Simulation summary

HfTaN (space group P4/nmm, tetragonal) was studied in r2SCAN, where its modulus of rigidity equals 123 GPa and its elastic modulus equals 314 GPa.
Experiment gives Co0.5Zn0.5Fe2O4 (alloy, Fd-3m) a Young's modulus of 164 GPa (polycrystal, sintered, measured density 5.19 g/cm3). Within r2SCAN+U, ZnCoFe4O8 (space group F-43m) is found to have a modulus of rigidity of 74 GPa and an elastic modulus of 195 GPa.
Ca2MnGaO5 (space group Pnma, orthorhombic) was studied in r2SCAN, where its modulus of rigidity equals 60 GPa and its elastic modulus equals 157 GPa.
Within r2SCAN, HoRh2Ge2 (space group I4/mmm, tetragonal) is found to have a modulus of rigidity of 71 GPa and an elastic modulus of 183 GPa.
Ca4Ru6O19 (space group I23) was studied in r2SCAN, where its modulus of rigidity equals 44 GPa and its elastic modulus equals 117 GPa.
Within r2SCAN+rVV10, Ta3Nb (space group Fm-3m) is found to have a modulus of rigidity of 60 GPa and an elastic modulus of 164 GPa.
Within r2SCAN, Pa2MgIr2 (space group P4/mbm, tetragonal) is found to have a modulus of rigidity of 39 GPa and an elastic modulus of 108 GPa.
HfTa3Si2 (space group Fmm2) was studied in r2SCAN, where its modulus of rigidity equals 130 GPa and its elastic modulus equals 323 GPa.
NiRh6Ga5 (space group Immm, orthorhombic) was studied in r2SCAN, where its modulus of rigidity equals 88 GPa and its elastic modulus equals 232 GPa.
Within r2SCAN, Sr7Au5 (space group C2/m, monoclinic) is found to have a modulus of rigidity of 12 GPa and an elastic modulus of 33 GPa.
Within r2SCAN+rVV10, dolomite-type MgSn(BO3)2 is found to have a modulus of rigidity of 93 GPa and an elastic modulus of 234 GPa.
Within r2SCAN, PmCuOSe (space group P4/nmm) is found to have a modulus of rigidity of 36 GPa and an elastic modulus of 95 GPa.
spinel MgSc2Se4 (space group Fd-3m) was studied in r2SCAN, where its modulus of rigidity equals 23 GPa and its elastic modulus equals 63 GPa.
Within r2SCAN+rVV10, CaCdSn2As4 (space group I-4) is found to have a modulus of rigidity of 13 GPa and an elastic modulus of 36 GPa.
Within r2SCAN, HfZr4C5 (space group I4/m) is found to have a modulus of rigidity of 175 GPa and an elastic modulus of 420 GPa.
BaAu2S2 (space group I41/amd, tetragonal) was studied in r2SCAN+rVV10, where its modulus of rigidity equals 11 GPa and its elastic modulus equals 30 GPa.